compound, symmetry, system, theory, remark, result
Ta₃B₄, Immm, "(001)-oriented single crystal, current in the (001) plane at 90° to [100], completely diffuse boundary scattering at the surfaces", r²SCAN + a Boltzmann size-effect model, not checked against measurements; its bulk resistivity comes from a calculation that missed its lab check, resistivity at 295 K for a film thickness of 5 nm 18.5 micro-ohm cm; resistivity at 295 K for a film thickness of 10 nm 14.5 micro-ohm cm; resistivity at 295 K for a film thickness of 20 nm 12.2 micro-ohm cm
CaAu₂, Imma, "no grain boundaries, completely diffuse surface scattering, orientation average", r²SCAN + a Boltzmann size-effect model, not checked against measurements; its bulk resistivity comes from a calculation that missed its lab check, resistivity at 295 K for a film thickness of 5 nm 29.5 micro-ohm cm; resistivity at 295 K for a film thickness of 10 nm 21.6 micro-ohm cm; resistivity at 295 K for a film thickness of 20 nm 17.3 micro-ohm cm; resistivity at 295 K for a film thickness of 50 nm 14.7 micro-ohm cm
Ca2Pt2Cd, Immm, "averaged over orientations, single crystal with fully diffuse surfaces", RPBE + a Boltzmann size-effect model, not checked against measurements; its bulk resistivity comes from a calculation that missed its lab check, resistivity at 295 K for a film thickness of 5 nm 26.3 micro-ohm cm; resistivity at 295 K for a film thickness of 10 nm 18.9 micro-ohm cm; resistivity at 295 K for a film thickness of 20 nm 14.8 micro-ohm cm; resistivity at 295 K for a film thickness of 50 nm 12.2 micro-ohm cm
Pd₂In, Pnma, "single-crystalline, (101) top surface, I ∥ [010], specularity parameter p = 0 at all surfaces", r²SCAN + a Boltzmann size-effect model, not checked against measurements; its bulk resistivity comes from a calculation that missed its lab check, resistivity at 295 K for a film thickness of 5 nm 17.8 micro-ohm cm; resistivity at 295 K for a film thickness of 10 nm 14.0 micro-ohm cm; resistivity at 295 K for a film thickness of 20 nm 11.9 micro-ohm cm
MoCo₂B₄, Immm, "no grain boundaries, completely diffuse surface scattering, orientation average", r²SCAN + a Boltzmann size-effect model, not checked against measurements; its bulk resistivity comes from a calculation that missed its lab check, resistivity at 295 K for a film thickness of 5 nm 26.9 micro-ohm cm; resistivity at 295 K for a film thickness of 10 nm 19.6 micro-ohm cm; resistivity at 295 K for a film thickness of 20 nm 15.6 micro-ohm cm; resistivity at 295 K for a film thickness of 50 nm 13.1 micro-ohm cm